{"compound": "NbMo(100) slab", "space_group": "Cmmm", "system": "t_film = 9.7 Å", "method": "WC", "calculated VBM–CBM gap [eV]": 0.0}
{"compound": "RhO2(110) slab", "space_group": "P4_2/mnm", "system": "t_film = 9.5 Å", "method": "DFT (r2SCAN)", "vacuum work function [eV]": 6.6}
{"compound": "InSn(010) slab", "space_group": "C2/m", "system": "t_film = 11.5 Å", "method": "DFT-PBE", "density of electronic states g(E) within roughly 0.2 eV on either side of the Fermi level [states/eV per atom]": 0.413}
{"compound": "HfZrGe2O8", "space_group": "I-4", "system": "neutral lithium interstitial (Li_i), vs. pure elements, 24 atoms/cell", "method": "r²SCAN+rVV10", "E_f [eV]": 1.7}
{"compound": "Ca4AsSbO", "space_group": "I4mm", "system": "(100) surface, 6.8 Å film", "method": "DFT-PBEsol", "average nearest-neighbor distance [Å]": 2.542, "height difference between the highest and lowest nuclei in the film [Å]": 5.031, "minimum interatomic distance [Å]": 2.268}
{"compound": "RuC2(100) slab", "space_group": "Pmmn", "system": "t_film = 5.1 Å", "method": "DFT-PBEsol", "remark": "doubtful: the cells may differ in a second way, such as a distortion that only some of them made, so their differences needn't come from the stated change", "density of electronic states g(E) within roughly 0.2 eV on either side of the Fermi level [states/eV per atom]": 0.627}
{"compound": "AlN(110) slab", "space_group": "Fm-3m", "system": "t_film = 4.3 Å", "observed": "AlN (P63mc): work function = 4.7 eV", "method": "PBE+D3(BJ)", "vacuum work function [eV]": 4.3}
{"compound": "BiVO4", "space_group": "P4/nbm", "observed": "BiVO4 (C2/c): bulk modulus = 150 GPa", "method": "DFT (r2SCAN)", "bulk modulus B [GPa]": 136}
{"compound": "Ag2Ga2Se3S", "space_group": "C2", "method": "revTPSS", "remark": "doubtful: it includes the strain energy of another functional's geometry", "enthalpy of mixing ΔH_mix from the I-42d end members AgGaS2 and AgGaSe2 [meV/atom]": 0.726}
{"compound": "PbI2", "system": "2D sheet", "method": "DFT-PBE", "E_vac − E_VBM [eV]": 6.4}
{"compound": "Pt6Si2Ge", "space_group": "P-6", "method": "DFT (LDA)", "density of electronic states g(E) within roughly 0.4 eV on either side of the Fermi level [states/eV per atom]": 0.237}
{"compound": "CrNi2S4", "space_group": "Fd-3m", "method": "DFT-PBE", "density of electronic states g(E) within roughly 0.4 eV on either side of the Fermi level [states/eV per atom]": 0.713}
{"compound": "Ga4Al2N4SbP", "space_group": "Cm", "method": "DFT (LDA)", "remark": "doubtful", "density of electronic states g(E) within roughly 0.4 eV on either side of the Fermi level [states/eV per atom]": 0.119}
{"compound": "Ca3PCl3", "space_group": "Pm-3m", "system": "neutral chlorine vacancy (VCl), 28-atom supercell", "method": "DFT-PBE", "mean outward displacement of first-shell atoms from the defect site [Å]": -0.004, "maximum atomic displacement in the host lattice [Å]": 0.009}
{"compound": "ZrTi2C3", "space_group": "P-3m1", "system": "phosphorus-for-carbon substitution (PC) (next to 3 Ti and 3 Zr), 1 of 12 replaced", "method": "DFT-PBE", "density of electronic states g(E) within roughly 0.4 eV on either side of the Fermi level [states/eV per atom]": 0.205}
{"compound": "Bi2Sb4Te9", "space_group": "Cm", "method": "MACE-MPA-0+D3(BJ) (machine-learned potential)", "cell volume per atom [Å³/atom]": 32}
{"compound": "GeSc2Se2Te2", "space_group": "Imm2", "system": "(100) surface, 8.3 Å film", "method": "hybrid DFT (HSE06)", "conduction band minimum below the vacuum level [eV]": 3.7}
{"compound": "Ga3AsSb2", "space_group": "Imm2", "method": "MS2", "calculated max. energy gap near EF [eV]": 0.327, "calculated energy gap between occupied and unoccupied states [eV]": 0.327}
{"compound": "Cu2GaAlO4", "space_group": "P-3m1", "system": "(10-10) surface, 12.6 Å film", "method": "DFT (r2SCAN)", "remark": "doubtful: it includes the strain energy of another functional's geometry", "E_surf [J m⁻²]": 1.0}
{"compound": "FePd2Pt", "space_group": "Fmmm", "method": "DFT (r2SCAN)", "remark": "doubtful: it includes the strain energy of another functional's geometry", "E_form [eV atom⁻¹]": -0.2}
{"compound": "wurtzite LiCl(10-10) slab", "system": "t_film = 10.2 Å", "method": "MACE-MPA-0 (machine-learned potential)", "E_surf [J m⁻²]": 0.2}
{"compound": "fluorite-type CoSi2(111) slab", "system": "t_film = 15.4 Å", "method": "SevenNet-0 (machine-learned potential)", "E_surf [J m⁻²]": 0.9}
{"compound": "dhcp Co(0001) slab", "space_group": "P6_3/mmc", "system": "t_film = 9.9 Å", "method": "WC", "net magnetic moment μ [μ_B/atom]": 1.6}
{"compound": "TiHfCN(11-20) slab", "space_group": "R3m", "system": "t_film = 9.4 Å", "method": "DFT-PBE", "vacuum work function [eV]": 3.3}